First-principles data

Al₂PSb [Cm], Ge_Al (site 6 of 6), sublattice concentration 1/18 | DFT (r2SCAN) | length of lattice vector a: 13.71 Å | unit-cell edge length b: 4.107 Å | c: 11.61 Å | mean distance between the dopant and its 4 nearest neighbours: 2.561 Å | relative change in mean atomic volume: 0.211 %
V2NiSi2 [C2/m], Cu substituting for Ni, 1 in 6 | DFT (r2SCAN) | length of lattice vector a: 9.267 Å | unit-cell edge length b: 3.551 Å | c: 8.659 Å | mean distance between the dopant and its 4 nearest neighbours: 2.246 Å | relative change in mean atomic volume: 0.406 %